* PdTa [No. 123]: HSE density of states within about 0.2 eV of the Fermi level 0.568 states/eV per atom, mean Fermi velocity 6.499 10⁵ m/s, shear modulus (Hill average) 77.71 GPa, Young's modulus (Hill average) 208.8 GPa, elastic constant C11 397.5 GPa, elastic constant C12 119.0 GPa
* Al4Mo [No. 87]: WC density of states within about 0.2 eV of the Fermi level 0.512 states/eV per atom
* Sn2AlAu4Ag [No. 25]: SG4 density of states within about 0.2 eV of the Fermi level 0.316 states/eV per atom
* AuPd3Zr4 [No. 6]: r2SCAN+D3(BJ)-ATM density of states within about 0.2 eV of the Fermi level 0.917 states/eV per atom
* SnMoSe4 [Cm], at 4 GPa: LDA density of states within about 0.2 eV of the Fermi level 0.354 states/eV per atom
* LiCu2F6 [P321]: GGA-PBEsol density of states within about 0.2 eV of the Fermi level 0.459 states/eV per atom, spin polarisation near the Fermi level 8.34 %, largest spin moment on one atom 0.324 μB
* LiOsBr6 [R-3m], at 1 GPa: GGA-PBEsol density of states within about 0.2 eV of the Fermi level 0.696 states/eV per atom, spin polarisation near the Fermi level 13.61 %, largest spin moment on one atom 1.548 μB
* MnCo [Pm-3m], +4.5% uniaxial strain along [001]: WC density of states within about 0.2 eV of the Fermi level 0.929 states/eV per atom, mean Fermi velocity 3.056 10⁵ m/s, spin polarisation near the Fermi level 81.18 %, largest spin moment on one atom 2.706 μB
* Ag4AuSc5 [No. 123]: HSE density of states within about 0.2 eV of the Fermi level 0.593 states/eV per atom, shear modulus (Hill average) 39.20 GPa, Young's modulus (Hill average) 102.5 GPa, elastic constant C11 117.7 GPa, elastic constant C12 77.18 GPa, elastic constant C13 69.97 GPa
* NiCe [No. 63]: GGA-PBEsol density of states within about 0.2 eV of the Fermi level 2.187 states/eV per atom, mean Fermi velocity 1.632 10⁵ m/s, shear modulus (Hill average) 9.23 GPa, Young's modulus (Hill average) 26.46 GPa, Poisson's ratio (Hill average) 0.433, longitudinal speed of sound in a polycrystal 3.017 km/s
* TaCo2Al5 [I4/mmm], at 6 GPa: TM density of states within about 0.2 eV of the Fermi level 0.163 states/eV per atom
* InZnY [No. 187]: GGA-PBEsol density of states within about 0.2 eV of the Fermi level 0.622 states/eV per atom, mean Fermi velocity 5.135 10⁵ m/s, energy relative to the C2/m structure -1.00 meV/atom